{"compound": "Al2GeS", "space_group": "I-42d", "method": "PET-OMat-S (machine-learned potential)", "frequency of the lowest Γ-point optical mode (negative values denote imaginary frequencies) [cm^-1]": 92.47}
{"compound": "V2Al3", "space_group": "P4/m", "method": "SevenNet-l3i5 (machine-learned potential)", "frequency of the lowest Γ-point optical mode (negative values denote imaginary frequencies) [cm^-1]": 98.19}
{"compound": "TiSnS4", "space_group": "Imma", "method": "PET-MAD-S 1.6 (machine-learned potential)", "frequency of the lowest Γ-point optical mode (negative values denote imaginary frequencies) [cm^-1]": 58.65}
{"compound": "YScSb", "space_group": "P4/nmm", "method": "GGA-PBEsol", "frequency of the lowest Γ-point optical mode (negative values denote imaginary frequencies) [cm^-1]": 83.96}
{"compound": "V2Mo2C3", "space_group": "C2/m", "method": "PET-MAD-S 1.6 (machine-learned potential)", "frequency of the lowest Γ-point optical mode (negative values denote imaginary frequencies) [cm^-1]": 162.0}
{"compound": "HfPt8", "space_group": "I4/mmm", "method": "GGA-PBEsol", "frequency of the lowest Γ-point optical mode (negative values denote imaginary frequencies) [cm^-1]": 94.98}
{"compound": "Ti2NbAl3", "space_group": "Cmmm", "method": "PET-OMat-S (machine-learned potential)", "frequency of the lowest Γ-point optical mode (negative values denote imaginary frequencies) [cm^-1]": 205.7}
{"compound": "Sc4Au3In", "space_group": "R-3m", "method": "PET-MAD-S 1.6 (machine-learned potential)", "frequency of the lowest Γ-point optical mode (negative values denote imaginary frequencies) [cm^-1]": 26.61}